{"compound": "Al(hfac)(CH3)2 adsorbed on Rh(211)", "system": "hfac: hexafluoroacetylacetonate", "method": "detailed balance with unit sticking on r²SCAN+rVV10//rev-vdW-DF2", "remark": "the same calculation in rev-vdW-DF2 missed its lab check on binding energies; some starts fell apart, so it may be short-lived; the slab's lower magnetic state isn't used", "log10 of the desorption rate constant in s⁻¹ (200 °C)": -17.3, "log10 of the desorption rate constant in s⁻¹ (300 °C)": -10.8, "log10 of the desorption rate constant in s⁻¹ (400 °C)": -6.3}
{"compound": "elementary step CH₂CHCCH* → CHCHCCH* + H* at the Co/Si-terminated (110) surface of CoSi₂", "method": "RPBE//rev-vdW-DF2", "remark": "not checked against measurements", "reaction energy (each species adsorbed separately) [eV]": 0.02}
{"compound": "prereaction complex for gas-phase formation of MoH(C₆H₆)(NH₂)(CO)₂ from Mo(C₆H₆)(CO)₂ and NH₃ by oxidative addition (OA)", "system": "singlet spin state", "method": "ωB97M-V//ωB97X-D3(BJ)", "remark": "not checked against measurements", "enthalpy at 298 K relative to the separated reactants [kJ/mol]": -116.7}
{"compound": "a-SiO₂ with an OH site density of 4.1 sites/nm²", "system": "reaction [C2H3O2]* + RuCp2 → C5H5* + [C2H3O2]Ru(C5H5) (RuCp2 = bis(cyclopentadienyl)ruthenium) at a full inhibitor layer of acetic acid (bound by AcOH + OH* → C2H3O2* + H2O; 3.4 per nm²), surface cell area 1.45 nm², p = 10 Pa", "method": "transition-state theory on HSE06-D3(BJ)//r²SCAN+rVV10", "remark": "not checked against measurements; from a constrained structure, not a true saddle; one patch of a glass that a learned potential made; the slab has a lower form; with estimated vibrations", "log10 of the rate constant of the reaction from the adsorbed state in s⁻¹ (250 °C)": -28.3}
{"compound": "free-standing (100) slab of nonpolar orthorhombic (Pbcn) HfO₂ with 6 cation layers", "system": "pristine surface, indexed using lattice parameters 4.9, 5.7 and 5.2 Å", "method": "LDA on r²SCAN+rVV10 geometries", "remark": "not checked against measurements", "surface energy (mean of both faces) [J/m²]": 2.12, "energy relative to the bulk monoclinic (P21/c) phase [meV per cation]": 841.7, "energy of the crystal that it was cut from relative to the bulk monoclinic (P21/c) phase [meV per cation]": 184.9, "magnitude of the difference between its faces' vacuum levels [eV]": 0.00}
{"compound": "pair of neutral He and I atoms in vacuum", "system": "lowest-energy electronic solution found, interaction potential in units of the bare nucleus–nucleus Coulomb energy", "method": "scalar-relativistic r²SCAN", "remark": "not checked against measurements", "screening function (2.4 Å apart)": 0.000380, "screening function (2.6 Å apart)": 0.000202, "screening function (2.8 Å apart)": 0.000104, "screening function (3 Å apart)": 5.18e-05}
{"compound": "acetone adsorbed on bare NiSi(010), in the setting Pnma, whose b is the shortest axis", "system": "0.89 intact molecules per nm²", "method": "r²SCAN+rVV10", "remark": "the thin slab distorts; the surface is metastable, as it has a lower form", "shortest bond from adsorbate C to surface Si [Å]": 2.00, "shortest bond from adsorbate O to surface Si [Å]": 1.66, "largest change in C-O bond length on adsorption [Å]": 0.244, "largest change in C-C bond length on adsorption [Å]": 0.012}
{"compound": "3C-silicon carbide", "space_group": "F4̄3m", "system": "Asᵢ center, in the q = +5 charge state", "method": "DFT (PBEsol)", "distance from As to C (the nearest C) [Å]": 1.91, "stretching force constant between As and C (the nearest C) [eV/Å²]": 12.2, "distance from As to C (the 2nd to 4th nearest C) [Å]": 1.93, "stretching force constant between As and C (the 2nd to 4th nearest C) [eV/Å²]": 11.2}
{"compound": "CH3CH2I adsorbed on W(110)", "method": "detailed balance with unit sticking on RPBE//rev-vdW-DF2", "remark": "the same calculation in rev-vdW-DF2 missed its lab check on binding energies", "log10 of the desorption rate constant in s⁻¹ (200 °C)": 11.2, "log10 of the desorption rate constant in s⁻¹ (300 °C)": 12.0, "log10 of the desorption rate constant in s⁻¹ (400 °C)": 12.5}
{"compound": "Ruddlesden-Popper phase Sr₂TiO₄", "system": "fully relaxed, space group I4/mmm, axes of the ideal Ruddlesden-Popper cell with a ≤ b", "method": "r²SCAN+rVV10", "remark": "not checked against measurements; from finite fields, so perhaps 2-3% low", "optical permittivity along a": 4.62, "optical permittivity along b": 4.62, "optical permittivity along c": 4.43}
{"compound": "gas-phase reaction SnH3(nPr) → SnH2 + C3H8", "method": "ωB97M-V//PBE0-D3(BJ)", "remark": "not checked against measurements", "reaction enthalpy at 298 K [kJ/mol]": 53.3, "Gibbs energy of reaction at 298 K and 1 bar [kJ/mol]": 10, "Gibbs energy of reaction at 500 K and 1 bar [kJ/mol]": -19, "Gibbs energy of reaction at 700 K and 1 bar [kJ/mol]": -48}
{"compound": "reaction CH₂CHCO* + O* → CHCHCO* + OH* on the Ru(0001) surface", "method": "harmonic transition-state theory on RPBE//rev-vdW-DF2", "log10 of the forward rate constant in s⁻¹ (200 °C, per site at unit coverages)": -1.3, "log10 of the forward rate constant in s⁻¹ (300 °C, per site at unit coverages)": 1.3, "log10 of the forward rate constant in s⁻¹ (400 °C, per site at unit coverages)": 3.1, "log10 of the backward rate constant in s⁻¹ (300 °C, per site at unit coverages)": 3.9}
{"compound": "hydrogen-covered germanium (001) 2×1 surface", "system": "reaction Si2H6(g) + H* → SiH3* + SiH4(g) (exchange with a surface group; the two bonds swap partners) at a surface Ge atom, surface cell area 2.56 nm²", "method": "transition-state theory on HSE06-D3(BJ)//r²SCAN+rVV10", "remark": "not checked against measurements", "log10 of the rate of crossing the barrier in s⁻¹ (from the gas at 1 Torr, per free site, 300 °C)": -12.4, "log10 of the rate of crossing the barrier in s⁻¹ (from the gas at 1 Torr, per free site, 400 °C)": -10.0, "log10 of the rate of crossing the barrier in s⁻¹ (from the gas at 1 Torr, per free site, 500 °C)": -8.3, "log10 of the rate constant of crossing the barrier in s⁻¹ (from the adsorbed state, 300 °C)": -6.3, "log10 of the rate constant of crossing the barrier in s⁻¹ (from the adsorbed state, 400 °C)": -3.4, "log10 of the rate constant of crossing the barrier in s⁻¹ (from the adsorbed state, 500 °C)": -1.2}
{"compound": "copper dialuminide", "space_group": "I4/mcm", "system": "argon trapped by the aluminum vacancy, Ar adjacent to 11 Al and 4 Cu", "method": "r2SCAN meta-GGA", "Bader charge of Ar [e]": -0.23, "Bader volume of Ar [Å³]": 17.6}
{"compound": "SiH₂F(ads) → SiHF(ads) + H(ads) on Si-terminated tetragonal WSi₂(112)", "method": "RPBE//rev-vdW-DF2", "activation barrier from the adsorbed reactant [eV]": 0.62}
{"compound": "amorphous mixed oxide of indium, gallium and zinc in the atomic proportions 3:1:2", "system": "O atom (bonded to 3 In and 1 Zn; 2.55 Å from the defect) at interstitial H (charge -1; as a hydroxyl; nearest metals Zn at 2.4 Å, Zn at 2.4 Å, Zn at 2.5 Å, In at 2.8 Å and In at 2.9 Å)", "method": "r2SCAN meta-GGA", "remark": "such values missed their lab check; a learned potential made the glass; metals trap two of the electrons, and in HSE06 such forms are almost never as stable as charge +1; the sign means little, as η is near 1", "quadrupole coupling C_Q of ¹⁷O [MHz]": 1.32, "field-gradient asymmetry η": 0.96}
{"compound": "gas-phase reaction Al(CH3CH(CH2)CH3)I2 → Al(CH3CHCH2)I2 + CH3", "method": "ωB97M-V//PBE0-D3(BJ)", "remark": "not checked against measurements", "reaction enthalpy at 298 K [kJ/mol]": 328.5}
{"compound": "amorphous mixed oxide of indium, gallium and zinc in the atomic proportions 5:1:3", "system": "O atom (bonded to 3 In and 1 Zn; 3.26 Å from the defect) at an O vacancy (charge 0; the missing O was bonded to 2 In and 2 Zn; nearest metals In at 1.4 Å, Zn at 1.8 Å, Zn at 2.6 Å, In at 2.6 Å and Zn at 3.1 Å)", "method": "LAK on r²SCAN geometries", "remark": "such values missed their lab check; a learned potential made the glass; the sign means little, as η is near 1", "quadrupole coupling C_Q of ¹⁷O [MHz]": 1.86}
{"compound": "the aqueous oxidation of the Si-Si bond of Si(OH)2-Si on an edge of a ten-atom cage cut from silicon and capped with H, as on a (100) face (a cluster model of silicon) by HO2⁻", "system": "3 further explicit waters, etchant at 1 mol/L, multistep oxidation", "method": "r²SCAN-D4/SMD//B3LYP-D4", "remark": "this method missed its lab check; the change with temperature is unreliable", "log10 of the Eyring rate per bond in s⁻¹ (80 °C, 1 mol/L of etchant)": 7.5}
{"compound": "monoclinic zirconia", "space_group": "P2₁/c", "system": "As(O) center, at the 4e position, surrounded by 3 zirconium and 1 oxygen atoms averaging 2.21 Å away", "method": "DD-RSH-CAM", "distance from the As atom to its nearest neighbour, O (charge +5) [Å]": 1.75, "displacement of the As atom from the lattice site (charge +5) [Å]": 1.74, "distance from the As atom to its nearest neighbour, O (charge +3) [Å]": 1.78, "displacement of the As atom from the lattice site (charge +3) [Å]": 1.43, "distance from the As atom to its nearest neighbour, O (charge +1) [Å]": 1.92, "displacement of the As atom from the lattice site (charge +1) [Å]": 1.44}
{"compound": "pristine Mo(110)", "system": "reaction Mo(C6H6)2 → C12H11Mo* + H* (by C-H scission) at a full inhibitor layer of acetic acid (bound by AcOH → C2H3O* + O* + ½ H2; 3.9 per nm²), less one molecule per cell,, 1.54 nm² surface unit cell", "method": "r²SCAN+rVV10", "remark": "not checked against measurements; a spectator ligand has slipped on or left its metal; a structure isn't fully relaxed; an unconfirmed saddle; the inhibitors move aside, over an unknown barrier", "transition-state energy (relative to the separated reactants) [eV]": -1.06, "shift of the transition-state energy by the inhibitor (inhibited less uninhibited surface, each at its best site) [eV]": 2.29}
{"compound": "oxygen vacancy in 1:3:6 amorphous In-Ga-Zn oxide (In:Ga:Zn cation ratio)", "system": "N = 154 atoms, sample 5", "method": "r²SCAN + transition-state theory", "remark": "a learned potential made the glass; not checked against measurements", "log10 of the defect's diffusivity in cm²/s (at 100 °C, Fermi level at the conduction band minimum, with trapping at charge 0)": -22.7, "log10 of the defect's diffusivity in cm²/s (at 200 °C, Fermi level at the conduction band minimum, with trapping at charge 0)": -18.1, "log10 of the defect's diffusivity in cm²/s (at 300 °C, Fermi level at the conduction band minimum, with trapping at charge 0)": -15.1, "log10 of the defect's diffusivity in cm²/s (at 400 °C, Fermi level at the conduction band minimum, with trapping at charge 0)": -13.1}
{"compound": "amorphous Ga-Zn-O with Ga:Zn = 1:5", "system": "Zn atom (bonded to 3 O; 3.84 Å from the defect) at interstitial H (charge -1; as H on metal; nearest metals Ga at 1.6 Å, Zn at 2.0 Å, Zn at 2.8 Å, Zn at 2.9 Å and Zn at 3.1 Å)", "method": "r2SCAN meta-GGA", "remark": "not checked against measurements; a learned potential made the glass; usually not the lowest form at this charge; includes a lasting rearrangement of the glass; without the cell's charged background, about 0.2 eV higher per unit of positive charge; with the core hole its sign may differ", "initial-state Zn 1s binding-energy shift (relative to its element's mean in the defect-free film) [eV]": 0.63, "initial-state Zn 1s binding-energy shift (relative to the same atom without the defect) [eV]": 0.09}
{"compound": "InGaZnO₄ quenched into the amorphous state at 3 K ps⁻¹", "system": "O atom (neighbours Ga at 1.83 Å (which has 4 O), Zn at 1.94 Å (4 O), In at 2.14 Å (5 O); H at 2.25 Å; 2.25 Å from the defect) at interstitial H (charge 0; as H on metal; nearest metals Zn at 1.7 Å, Ga at 2.1 Å, Zn at 2.8 Å, Ga at 3.2 Å and In at 3.4 Å)", "method": "LAK on r²SCAN geometries", "remark": "a learned potential made the glass; this form is never the stable one in HSE06", "isotropic ¹⁷O hyperfine coupling [MHz]": -82.0, "principal ¹⁷O hyperfine value (smallest in size) [MHz]": -59.0, "principal ¹⁷O hyperfine value (middle in size) [MHz]": -60.0, "principal ¹⁷O hyperfine value (largest in size) [MHz]": -128}
{"compound": "a-Al₂O₃ with an OH site density of 7.2 sites/nm²", "system": "reaction MoCl5 → MoCl5* (between the inhibitors) at a full inhibitor layer of bis(dimethylamino)dimethylsilane (bound by SiMe2(NMe2)2 + H* → SiC4H12N* + C2H7N; 1.8 per nm²), 1.11 nm² surface unit cell", "method": "HSE06-D3(BJ)//r²SCAN+rVV10", "remark": "not checked against measurements; one patch of a glass that a learned potential made; the slab has a lower form", "reaction energy (from the separated reactants to the adsorbed products) [eV]": -2.13}
{"compound": "hydrogenated amorphous silicon carbide (SiC:H) with 42% H (modelled as Si40C44H60)", "system": "reaction Si-Si + H2O → Si-OH + H-Si of one molecule with one Si-Si bond, at one 2.39 Å bond picked for a low transition state, with the attacked Si bonded to 2 C and 2 Si, and the leaving Si to 1 H, 2 C and 1 Si at angles of 98°, 116° and 116° to the bond", "method": "r²SCAN+rVV10", "remark": "this method missed its lab check on reaction energies; the glass is a bond-switching model", "reaction energy (from the free gas and the empty glass, negative if favourable) [eV]": -0.83}
{"compound": "Si₀.₅Ge₀.₅(100) 2×1 with a single H bonded to each dimer atom", "system": "etch step (*Si)2(*SiH)GeF + HF(g) → (*Si)2GeF2 + *SiH2 (HF breaking the Ge-Si dimer bond), site with one Ge atom initially bonded to one F (1.76 Å) and three Si (2.40, 2.41, 2.45 Å), 1.22 nm² surface cell", "method": "ωB97M-V//r²SCAN+rVV10", "remark": "r2SCAN+rVV10 missed its lab check on barriers; one random arrangement of the alloy", "activation barrier (from the adsorbed state) [eV]": 1.74, "transition-state energy (relative to the separated reactants) [eV]": 1.28, "reverse barrier [eV]": 2.08}
{"compound": "isolated Cu atom on suspended defect-free single-layer 2H-MoS₂, strained 4% biaxially in tension", "method": "rev-vdW-DF2 on r²SCAN+rVV10 geometries", "remark": "not checked against measurements", "barrier to pass through the sheet from where it lands [eV]": 2.67}
{"compound": "the reaction 7 Al(CH3CH(CH2)CH3)3(g) + TiBr4(g) → Al3Ti(s) + 4 Al(CH3CH(CH2)CH3)2Br(g) + 13 CH3C(CH2)CH3(g) + 13/2 H2(g)", "method": "ωB97M-V with measured sublimation enthalpies and rev-vdW-DF2's formation energy of the solid", "remark": "this method missed its lab check", "reaction enthalpy at 298 K [eV]": 6.17}
{"compound": "gas-phase dissociative ionization e⁻ + RuMe2 → RuMe + CH3⁺ + 2 e⁻", "method": "PBE0-D3(BJ)//ωB97X-D3(BJ)", "remark": "not checked against measurements", "thermochemical threshold energy at 0 K [eV]": 12.27}
{"compound": "aqueous cleavage of the Si-H bond of Si(SiH3)(CH3)(OH)-H (a cluster model of silicon with carbon) by HF", "system": "3 extra explicit H2O, [etchant] = 1 M, associative pathway", "method": "PBE0-D3(BJ)/SMD//B3LYP-D4", "remark": "this method missed its lab check; the change with temperature is unreliable", "log10 of the Eyring rate per bond in s⁻¹ (80 °C, 1 mol/L of etchant)": 1.1}
{"compound": "wurtzite GaN", "space_group": "P63mc", "system": "P on N's site next to interstitial F, charge 0, spin 1/2, about Cs symmetry, nucleus: Ga with 3 N at 1.91 to 1.93 Å and 1 P at 2.27 Å, 2.27 Å from the atom with the most spin", "method": "DD-PBE0 on HSE06 geometries", "remark": "this charge is never the stable one; the isotropic part lacks core polarization", "isotropic ⁶⁹Ga hyperfine coupling a [MHz]": 107, "axial ⁶⁹Ga hyperfine coupling b (A∥ = a + 2b) [MHz]": 54.9}